Computed values

Calculations on triclinic SrHg7Zn8S16 (P1) with r2SCANh yield a calculated band gap E_g of 1.56 eV.
With r2SCAN, we obtain for Ba3Bi2RuO9 (P-3c1) a net magnetization of 0.00 Bohr magnetons per atom.
With r2SCAN, we obtain for the (20-21) facet of hexagonal GdPdAl a surface energy γ of 1.31 J/m2.
With r2SCAN, we obtain for interstitial He in bixbyite In2O3 (Ia-3) an interstitial helium binding energy of -0.95 eV, a relaxation volume of one He interstitial of 2.4 Å^3 and a net cell magnetic moment change ΔM for one added He atom of 0.00 Bohr magnetons.
With r2SCAN, we obtain for the (110) facet of tetragonal Zr4CoPd (P4/mcc) (NM calculation) a surface energy γ of 1.62 J/m2.
Calculations on rhombohedral sodium gallate (R-3m) with r2SCAN yield a net magnetization of 0.00 Bohr magnetons per atom.
Calculations on the (-111) facet of triclinic Ca3Al3N5 (P-1) with r2SCAN yield a surface energy γ of 1.43 J/m2.
With r2SCAN, we obtain for triclinic Zr15WO32 (P1) (remark: the magnetic order is undecided) a net magnetization of 0.04 Bohr magnetons per atom.